monoclinic ZrO2 [P21/c], Sb on Zr's site, net spin 1 μB at charge 0 and 0 μB at charge -1
functional: hybrid DFT (HSE06)
remark: one charge is never the lowest (negative U); the host also self-traps holes; such barriers missed their lab check, and real ones can be far lower
classical thermal barrier for hole capture from the 1D configuration-coordinate model, starting charge state -1: 0.84 eV
activation barrier for capture of a hole at charge -1, Marcus model: 0.59 eV

the reaction Hf(N(CH3)2)2(NH2)(Cp)* + H* → Hf(N(CH3)2)(NH2)(Cp)* + HN(CH3)2* on Hf/N-terminated HfN(100)
functional: optB88-vdW//rev-vdW-DF2
remark: the same calculation in rev-vdW-DF2 missed its lab check; a much lower path may exist
barrier height from the separately adsorbed reactants: 2.15 eV

slab model of the orthorhombic Pca21 HfO2 (011) surface (free-standing, 4 cation layers), polar axis c, with 3 H2O taken up on each face and 1 × (H⁺ taken off on the positive face and H⁺ added on the negative face) per 37 Å² cell
functional: r²SCAN on r²SCAN+rVV10 geometries
remark: not checked against measurements; the bare film is only metastable
change in total energy per cell when the adsorbate-free film takes up H2O (negative if stabilizing): -9.450 eV

hydrogen-passivated germanium (111) surface, reaction CH3(g) + H* → CH4(g) (abstraction by a radical) at a surface Ge atom, 1.25 nm² cell
functional: RPBE//r²SCAN+rVV10
remark: not checked against measurements
E_ads of the unreacted molecule (negative = bound): 0.02 eV
energy of the separated products relative to the separated reactants: -1.70 eV

polar orthorhombic (Pca21) ZrO2 with La on 6.25% of the cation sites and Nb on 6.25% of the cation sites, clamped to the polar phase's (001) plane at 0% biaxial strain, in its own lowest orientation, one quasi-random Zr28La2Nb2O64 cell
functional: r²SCAN+rVV10
remark: not checked against measurements
calculated E_gap (counting any defect levels): 3.54 eV

HfZrO4 [Pc], (Ta_Hf–N_O) defect complex, polar orthorhombic phase, Hf and Zr in alternate (001) planes, charge -1, spin 1/2, on the O site with 2 Hf and 2 Zr at a mean 2.19 Å, about C1 symmetry, nucleus: O with 1 Hf at 2.01 Å, 1 Ta at 2.14 Å and 1 Zr at 2.15 Å, 2.14 Å from the atom with the most spin
functional: r²SCAN on HSE06 geometries
¹⁷O quadrupolar coupling constant CQ: 2.02 MHz
Voronoi spin population of the atom: 0.039 electrons

alpha-Ga2O3, point defect Co_Ga
functional: DD-RSH-CAM
shortest Co–O bond length, q = +2: 1.87 Å
off-center displacement of Co (charge state +2): 0.19 Å
shortest Co–O bond length, q = 0: 1.90 Å
off-center displacement of Co (charge state 0): 0.05 Å
shortest Co–O bond length, q = -1: 2.02 Å
off-center displacement of Co (charge state -1): 0.06 Å

zinc-blende GaP [F-43m], (V_Ga–Te_P) defect complex, in its lowest form at each charge
functional: hybrid DFT (HSE06)
remark: the spin is unsure; not checked against measurements
Ω_rel at q = 0: 4.0 Å3
lower bound over defect orientations of the formation energy change per unit tensile biaxial strain in the (001) plane, defect charge 0: -55 meV/%
biaxial strain coefficient of the defect formation energy ((001) plane, tensile positive), highest value over all orientations, charge state 0: -10 meV/%
strain derivative of the defect formation energy for uniaxial stress along [110] (tensile strain positive), charge state 0, minimum over defect orientations: -42 meV/%
dE_f/dε for uniaxial stress ∥ [110] (ε > 0 in tension, q = 0, max. over orientations): 3 meV/%

Cl2/Ni(111), clean surface, coverage 1.20 per nm², reacted: split into 2 × Cl (on Ni), 1 Cl-Cl bond opened
functional: r²SCAN+rVV10
net atomic (Bader) charge on the original adsorbate atoms: -1.02 e
work function shift upon adsorption: 0.05 eV
unsigned net spin moment of the adsorbate by Hirshfeld population analysis: 0.15 μB

a-InGaZnO (In:Ga:Zn = 1:1:4), O atom (bonded to 2 Ga and 1 Zn; 2.41 Å from the defect) at an O vacancy (charge +2; the missing O was bonded to 1 In, 1 Ga and 2 Zn; nearest metals Zn at 2.1 Å, Zn at 2.3 Å, Ga at 2.3 Å, In at 2.6 Å and Ga at 2.9 Å)
functional: HSE06 on r²SCAN geometries
remark: such values missed their lab check; a learned potential made the glass
C_Q (e²qQ/h) of ¹⁷O: 4.79 MHz

bare Mo(110), band of the in-plane vibration of H bonded to three Mo (the lower in wavenumber of 2 such; one mode per cell) at the reacting site after the step C5H5* → C5H4* + H* (earlier: Cp is adsorbed alone), 1.1 nm² cell
functional: r²SCAN+rVV10
remark: such values missed their lab check in r2SCAN+rVV10; the product may have lower forms
harmonic normal-mode frequency: 795 cm^-1
harmonic freq. (deuterated, H → D): 562 cm^-1

single H-for-Ta substitution 4.2 Å under the terminating Si plane of TaSi2(10-12), H sits at the side of the vacancy, whose formation is included
functional: RPBE on rescaled rev-vdW-DF2 geometries
remark: the same calculation in rev-vdW-DF2 missed its lab check on pure metals
substitution energy of H for Ta, H from gaseous ½ H2, Ta returned to solid Ta: 4.00 eV

diamond cubic Si, (Si_i–Bi_Si) defect complex, net spin 0 μB at charge +1 and 1 μB at charge 0, in a metastable form at charge 0
functional: DD-r²SCAN + one-dimensional multiphonon theory with HSE06 coupling
remark: from an extrapolated curve; such values missed their lab check badly, and real capture can be far faster
electron trapping cross-section at 300 K, direct multiphonon mechanism, trap charge +1 before capture: 5e-15 cm²

a free-standing (0001) film of 6 cation layers cut from wurtzite (P63mc) ZnO, bare
functional: PBEsol on r²SCAN+rVV10 geometries
remark: not checked against measurements; the relaxation didn't fully converge; unsure, as the film's gap is nearly or fully closed in r2SCAN+rVV10; it may have no barrier to the lower form; only metastable
vacuum level difference between the polar faces (positive minus negative): -3.75 eV

gas-phase CoCl2 + (CH3)2NNH2 ⟶ Co(CH3N(CH3)NH)Cl + HCl
functional: ωB97X-D3(BJ)
distance between the newly bonded Co and N atoms in the first product: 1.81 Å
Mayer bond order between the newly bonded Co and N atoms in the first product: 1.20
Hirshfeld partial charge on the Co atom of the first product: 0.35 e
new H–Cl bond length in the second product: 1.28 Å
Mayer bond index for the H-Cl bond formed in the second product: 0.99

zinc-blende SiGe [F-43m], Ni on Si's site, an ordered alloy, charge -1, spin 1/2, about Cs symmetry, nucleus: Ge with 1 Ni at 2.35 Å and 3 Si at 2.39 to 2.44 Å, 2.35 Å from the atom with the most spin, mean of 2 alike
functional: hybrid DFT (HSE06)
remark: not the lowest state that a search found; not HSE06's ground state; the isotropic part lacks core polarization
⁷³Ge hyperfine principal value A1 (ordered by increasing magnitude): -45.7 MHz
⁷³Ge hyperfine principal value A2 (ordered by magnitude): -47.1 MHz
⁷³Ge principal hyperfine coupling constant (largest in magnitude): -48.8 MHz

wurtzite BeO, (Li_Be–B_Be) defect complex, in its lowest form at each charge
functional: DD-r²SCAN
remark: not checked against measurements
(+/0) thermodynamic transition level above the valence band edge: 1.44 eV
∂(ε(+1/0) − E_VBM)/∂P: -8 meV/GPa
linear pressure coefficient of E_CBM − ε(+1/0): 59 meV/GPa

a-InGaZnO (In:Ga:Zn = 1:3:6), H atom (neighbours Zn at 1.67 Å (which has 3 O), Zn at 1.70 Å (2 O); nearest O at 2.58 and 2.75 Å) at an O vacancy holding one H (charge -1; as H on metal; the missing O was bonded to 1 Ga and 3 Zn; nearest metals Zn at 1.5 Å, Ga at 1.7 Å, Zn at 2.0 Å, Zn at 2.3 Å and Ga at 3.4 Å)
functional: DFT (r2SCAN)
remark: such values missed their lab check, which had only other elements; a learned potential made the glass; metals trap two of the electrons, and in HSE06 such forms are almost never as stable as charge +1
²H quadrupole coupling C_Q (eQV_zz/h): 0.057 MHz
asymmetry ηQ of the quadrupole coupling tensor: 0.41

[Hf(C2H5NO2)(OH)2(H2O)3]2+ = [Hf(C2H4NO2)(OH)2(H2O)3]+ + H+ (aqueous), ligand, in any protonation state: glycinate
functional: PBE0-D3(BJ)/SMD//B3LYP-D4 with 12 explicit outer waters
remark: the same calculation in ωB97M-V/SMD missed its lab check; the method's mean absolute error on like measurements is 2.2 log units
negative base-10 logarithm of the acid dissociation constant at 25 °C: 3.2

4H-SiC, Si-site vanadium next to Si-site Ge, 4H polytype, charge 0, spin 1/2, on the hexagonal site of Si and the quasi-cubic site of Si, about Cs symmetry, nucleus: Ge with 4 C at 1.95 to 1.97 Å, part of the defect, 3.14 Å from the atom with the most spin
functional: PBEsol on HSE06 geometries
e²qQ/h of ⁷³Ge: -8.57 MHz
Voronoi spin population of the atom: -0.001 electrons

the transition state of the gas-phase ligand exchange MoBr4 + SiH3N(CH3)2 → Mo(N(CH3)2)Br3 + SiH3Br, triplet path
functional: ωB97X-D3(BJ)
unsigned imaginary frequency νi: 103 cm^-1
total Hirshfeld charge of the reactant 1 fragment: -0.03 e
net spin population on the first reactant fragment: 1.92

amorphous indium zinc oxide with an atomic In:Zn ratio of 1:5, O atom (bonded to 2 In and 1 Zn at 1.91 to 2.13 Å), defect-free, quenched sample 5
functional: DFT (r2SCAN)
remark: such values missed their lab check; a learned potential made the glass
C_Q (e²qQ/h) of ¹⁷O: 4.36 MHz
asymmetry ηQ of the quadrupole coupling tensor: 0.54

amorphous indium zinc oxide with an atomic In:Zn ratio of 2:1, O atom (bonded to 3 In and 1 Zn; 3.44 Å from the defect) at interstitial H (charge -1; as a hydroxyl; nearest metals In at 2.5 Å, Zn at 2.5 Å, In at 2.6 Å, In at 2.7 Å and In at 3.0 Å)
functional: LAK on r²SCAN geometries
remark: such values missed their lab check; a learned potential made the glass; it may ionize in a larger cell; metals trap two of the electrons, and in HSE06 such forms are almost never as stable as charge +1; the sign means little, as η is near 1
C_Q (e²qQ/h) of ¹⁷O: 1.19 MHz

the reaction CH3* → CH2* + H* on Al-terminated Al3Ti(110) precovered with 8.6 CH3 per nm², 1.4 nm² cell
functional: rev-vdW-DF2
remark: this method missed its lab check on clean surfaces' barriers; the surface itself rearranges; the layer rearranges into a lower form than its reference; an adsorbed state may be short-lived; the layer has a lower arrangement that the search missed; the layer is metastable; only an estimate, as no saddle converged
reverse activation barrier from the separately adsorbed products: 1.14 eV

borophosphosilicate glass (BPSG) with 3 B and 2 P atoms per 14 Si atoms (Si28B6P4O75 cell), reaction P-O + CH3OH → P-OCH3 + H-O of one molecule with one P-O bond, at one 1.56 Å bond picked for a low transition state, with the attacked P bonded to 4 O, and the leaving O to 1 P and 1 Si at an angle of 147° to the bond
functional: r²SCAN+rVV10
remark: the glass is a bond-switching model
ΔE_ZPE (free gas + empty glass → pre-reactive complex): 0.05 eV
ΔE_ZPE for the reaction (starting from the free gas and the empty glass): 0.06 eV

Ru(0001) surface with a 1/4 ML p(2×2) oxygen adlayer in hcp hollow sites, C atom (in C12H9Co2O6; bonded to C and 2 Co, and to 2 Ru of the surface) of reacted dicobalt hexacarbonyl tert-butylacetylene (split into C12H9Co2O6 (on O and Ru) and H (on Ru)), coverage 0.57 per nm²
functional: r²SCAN ΔSCF on r²SCAN+rVV10 geometries
remark: its lab check passed, but had no case like this; other products may be lower
C 1s BE (vs. EF, one-point calibration to experiment): 283.92 eV

a free-standing (111) film of 6 cation layers cut from monoclinic (P21/c) Hf0.5Zr0.5O2, Hf and Zr in alternate planes, bare, doped with 1 Si for Hf per 49 Å² cell, dopants in the second cation layer
functional: r²SCAN+rVV10
remark: not checked against measurements; the k-mesh can miss a band edge
ionization potential (IP) at the face nearest the dopants: 6.87 eV
IE (face away from the dopants): 6.89 eV
EEA at the dopant-side face: 2.78 eV
electron affinity (EA) at the face farther from the dopants: 2.81 eV
calculated E_gap (counting any surface states): 4.08 eV

perovskite-type NaTaO3, (110) film at +2% biaxial strain, space group Pna21
functional: DFT (LDA)
remark: not checked against measurements
calculated E_gap: 2.58 eV

hydroxylated bixbyite In2O3(111) surface with a bridging OH density of 3.4 nm⁻², reaction O-H* + InCp → O-In* + CpH (first ligand exchange), 1.78 nm² cell
functional: r²SCAN+rVV10
remark: not checked against measurements; a bond of the adsorbed molecule has already changed
E_ads of the unreacted molecule (negative = bound): -1.47 eV

bimolecular gas-phase abstraction step GeH3 + TaBr5 → GeH3Br + TaBr4
functional: ωB97X-D3(BJ)
entropy of reaction at 298 K and 1 bar: 16.6 J/(mol K)
zero-point energy correction to the reaction enthalpy: 7.9 kJ/mol

rock-salt MgO, (N_O–Li_Mg) defect complex, charge +3, spin 1/2, about Cs symmetry, nucleus: Mg with 6 O at 2.03 to 2.38 Å, 3.3 Å from the atom with the most spin, mean of 2 alike
functional: hybrid DFT (HSE06)
remark: the isotropic part lacks core polarization
²⁵Mg HFC principal component Aii (smallest in magnitude): -0.18 MHz
principal value of A(²⁵Mg) with the second-largest magnitude: -0.21 MHz
largest-magnitude principal value of the ²⁵Mg hyperfine tensor: -0.84 MHz

freestanding ZrO2 membrane with (101) faces and 6 cation layers, derived from the tetragonal P42/nmc polymorph, indexed on a 3.6 × 3.6 × 5.2 Å cell, bare, doped with 1 Mg for Zr and 1 O vacancy per 45 Å² cell, dopants in the middle layers
functional: r²SCAN+rVV10
remark: not checked against measurements; the doped film is only metastable
mean CN_eff(Mg): 5.9
average nearest-neighbor bond length of Mg: 2.182 Å
mean Mg Bader charge: 1.72 e
nearest oxygen vacancy–magnesium distance: 4.23 Å
average change in bond vectors far from the dopants: 0.13 Å